SnTi$_2$O$_6$ (space group P$\bar{3}$1m, no. 162) by G0W0 from r²SCAN, with spin-orbit coupling where it matters, averaged at 300 K, over all directions → mean effective mass of conduction electrons from one-shot GW 0.821 mₑ
ZnBeSi$_2$P$_4$ (space group I$\bar{4}$, no. 82) by G0W0 from r²SCAN, with spin-orbit coupling where it matters, averaged at 300 K, over all directions → mean effective mass of conduction electrons from one-shot GW 0.371 mₑ
Ga$_2$Te$_3$ (gallium(III) telluride) (space group Cc, no. 9) by G0W0 from r²SCAN, with spin-orbit coupling where it matters, averaged at 300 K, over all directions → mean effective mass of conduction electrons from one-shot GW 0.302 mₑ
Ag2SiO3 (space group P212121) by G0W0 from r²SCAN, with spin-orbit coupling where it matters, averaged at 300 K, over all directions → mean effective mass of conduction electrons from one-shot GW 0.481 mₑ
TiLaTlO$_4$ (space group P4/nmm, no. 129) by G0W0 from r²SCAN, with spin-orbit coupling where it matters, averaged at 300 K, over all directions → mean effective mass of conduction electrons from one-shot GW 0.567 mₑ
beta-silver orthovanadate by G0W0 from r²SCAN, with spin-orbit coupling where it matters, averaged at 300 K, over all directions → mean effective mass of conduction electrons from one-shot GW 0.652 mₑ
Ag2HgGeSeS3 (space group Cm) by G0W0 from r²SCAN, with spin-orbit coupling where it matters, averaged at 300 K, over all directions → mean effective mass of conduction electrons from one-shot GW 0.14 mₑ
Ag2HgSiSe2S2 (space group C2) by G0W0 from r²SCAN, with spin-orbit coupling where it matters, averaged at 300 K, over all directions → mean effective mass of conduction electrons from one-shot GW 0.186 mₑ
Sr2YAg5Se6 (space group C2/m), start: r²SCAN, carriers: electrons by G0W0 from r²SCAN, with spin-orbit coupling where it matters, averaged at 300 K, over all directions → mean effective mass of conduction electrons from one-shot GW 0.22 mₑ
SnZrS$_3$ (space group Pnma, no. 62) by G0W0 from r²SCAN, with spin-orbit coupling where it matters, averaged at 300 K, over all directions → mean effective mass of conduction electrons from one-shot GW 0.757 mₑ
Zn$_5$Te$_4$Se (space group P3m1, no. 156) by G0W0 from r²SCAN, with spin-orbit coupling where it matters, averaged at 300 K, over all directions → mean effective mass of conduction electrons from one-shot GW 0.241 mₑ
Nb$_5$InCa$_{10}$O$_{24}$ (space group P$\bar{1}$, no. 2), start: r²SCAN, carriers: electrons by G0W0 from r²SCAN, with spin-orbit coupling where it matters, averaged at 300 K, over all directions → mean effective mass of conduction electrons from one-shot GW 1.41 mₑ